First-principles data

optB88-vdW predicts that ZrW₂MoN₂ (No. 99) has a N(E) within ~0.4 eV of EF of 0.636 states/eV per atom.

PBEsol+DMFT predicts that the (001) surface plane of Co₈In (No. 139) (7.1 Å film) has a maximum long-time d-shell magnetic moment in the paramagnetic phase of 1.518 μB, a highest instantaneous on-site magnetic moment of the d electrons of 1.828 μB and an effective mass enhancement of 3.854.